cuprite (dicopper oxide), point defect N_O, net spin 1 μB at charge 0 and 0 μB at charge -1 | HISS (remark: such values missed their lab check) | emission width at 0 K (electron capture at charge 0) 0.14 eV
bixbyite indium sesquioxide, Zn_In-H_i, on the In site with 6 O neighbours at a mean 2.19 Å, net spin 1 μB at charge +1 and 0 μB at charge 0, in a metastable form at charge 0 | DD-r2SCAN (remark: such values missed their lab check) | emission width at 0 K (electron capture at charge +1) 0.49 eV
monoclinic zirconium oxide, point defect N_O, on the O site with 3 Zr neighbours at a mean 2.09 Å, net spin 1 μB at charge +4 and 0 μB at charge +3, in a metastable form at charge +4 | HISS (remark: it has rearranged away from the named sites; one charge is never the lowest (negative U); the spin is unsure; such values missed their lab check) | emission width at 0 K (electron capture at charge +4) 0.63 eV
m-hafnium dioxide, Ca_Hf-V_O, on the O site with 3 Hf neighbours at a mean 2.08 Å, net spin 0 μB at charge 0 and 1 μB at charge -1, in a metastable form at charge -1 | HISS (remark: the host also self-traps holes; such values missed their lab check) | emission width at 0 K (hole capture at charge -1) 0.55 eV
c-silicon, Pt_Si-S_Si, net spin 1 μB at charge +1 and 2 μB at charge 0 | HISS (remark: the spin is unsure; such values missed their lab check) | emission width at 0 K (electron capture at charge +1) 0.13 eV | emission width at 0 K (hole capture at charge 0) 0.13 eV
sphalerite-type cadmium telluride, point defect Pd_Cd, net spin 2 μB at charge 0 and 1 μB at charge -1 | r²SCAN (remark: such values missed their lab check) | emission width at 0 K (electron capture at charge 0) 0.09 eV | emission width at 0 K (hole capture at charge -1) 0.09 eV
hexagonal lanthanum(III) oxide (P-3m1), point defect C_O, net spin 1 μB at charge +3 and 2 μB at charge +2, in a metastable form at charge +3 | HSE06 (remark: one charge is never the lowest (negative U); the host also self-traps holes; such values missed their lab check) | emission width at 0 K (hole capture at charge +2) 0.48 eV
wurtzite aluminum nitride, Zn_Al-V_N, net spin 1 μB at charge +1 and 0 μB at charge 0 | DD-r2SCAN (remark: such values missed their lab check) | emission width at 0 K (electron capture at charge +1) 0.54 eV | emission width at 0 K (hole capture at charge 0) 0.52 eV
sapphire (aluminium oxide), point defect N_O, net spin 1 μB at charge 0 and 0 μB at charge -1 | HISS (remark: such values missed their lab check) | emission width at 0 K (electron capture at charge 0) 0.83 eV | emission width at 0 K (hole capture at charge -1) 0.82 eV
4H-silicon carbide (P6_3mc), Sc_Si-V_C, on the hexagonal site of C and the quasi-cubic site of Si, net spin 0 μB at charge +1 and 1 μB at charge 0 | r²SCAN (remark: such values missed their lab check) | emission width at 0 K (electron capture at charge +1) 0.36 eV | emission width at 0 K (hole capture at charge 0) 0.38 eV
ZB gallium(III) arsenide, point defect Ta_i, net spin 3 μB at charge +2 and 2 μB at charge +1 | DD-r2SCAN (remark: such values missed their lab check) | emission width at 0 K (electron capture at charge +2) 0.12 eV | emission width at 0 K (hole capture at charge +1) 0.13 eV
beta-gallia (C2/m), Al_Ga-V_O, on the Ga site with 6 O neighbours at a mean 2.00 Å and the O site with 4 Ga neighbours at a mean 2.01 Å, net spin 0 μB at charge +2 and 1 μB at charge +1, in a metastable form at charge +1 | DD-r2SCAN (remark: one charge is never the lowest (negative U); it has rearranged away from the named sites; the pair isn't bound at some charges; the host also self-traps holes; such values missed their lab check) | emission width at 0 K (hole capture at charge +1) 0.55 eV
InGaZnO4 (IGZO) (P2/m), Ga_Zn-W_In, with its cations ordered, on the In site with 6 O neighbours at a mean 2.19 Å, net spin 1 μB at charge +3 and 2 μB at charge +2 | HISS (remark: the pair isn't bound at some charges; such values missed their lab check) | emission width at 0 K (hole capture at charge +2) 0.52 eV
Si2N2O (Cmc21), Bi on Si's site, net spin 0 μB at charge -1 and 1 μB at charge -2 | HSE06 (remark: it has rearranged away from the named sites; one charge is never the lowest (negative U); such values missed their lab check) | emission width at 0 K (hole capture at charge -2) 0.50 eV
cubic yttrium(III) oxide, point defect Cu_Y, on the Y site with 6 O neighbours at a mean 2.28 Å, net spin 2 μB at charge 0 and 1 μB at charge -1, in a metastable form at charge 0 | DD-r2SCAN (remark: such values missed their lab check) | emission width at 0 K (electron capture at charge 0) 0.56 eV
quartz (silicon dioxide) (P3_221), C_O-F_O, net spin 0 μB at charge +3 and 1 μB at charge +2 | HSE06 (remark: one charge is never the lowest (negative U); the pair isn't bound at some charges; an unsure charge correction; such values missed their lab check) | emission width at 0 K (electron capture at charge +3) 0.77 eV
β-Si3N4 (P63/m), Tc on Si's site, net spin 1 μB at charge -2 and 0 μB at charge -3, in a metastable form at charge -2 | HSE06 (remark: one charge is never the lowest (negative U); such values missed their lab check) | emission width at 0 K (electron capture at charge -2) 0.51 eV | emission width at 0 K (hole capture at charge -3) 0.51 eV
rhombohedral perovskite lanthanum aluminum oxide, point defect Ni_Al, net spin 0 μB at charge +1 and 1 μB at charge 0 | DD-r2SCAN (remark: such values missed their lab check) | emission width at 0 K (electron capture at charge +1) 0.58 eV
wurtzite gallium(III) nitride (P6_3mc), V_Ga-F_i, net spin 2 μB at charge 0 and 1 μB at charge -1 | DD-r2SCAN (remark: the same atoms are lower as another defect; the spin is unsure; such values missed their lab check) | emission width at 0 K (electron capture at charge 0) 0.39 eV
HfZrO4 (Pc), Ti on Hf's site, net spin 1 μB at charge -1 and 2 μB at charge -2 | HISS (remark: the host also self-traps holes; such values missed their lab check) | emission width at 0 K (hole capture at charge -2) 0.60 eV
zinc-blende SiGe, point defect Ag_Si, an ordered alloy, net spin 2 μB at charge +1 and 1 μB at charge 0 | DD-r2SCAN (remark: the spin is unsure; such values missed their lab check) | emission width at 0 K (electron capture at charge +1) 0.05 eV | emission width at 0 K (hole capture at charge 0) 0.05 eV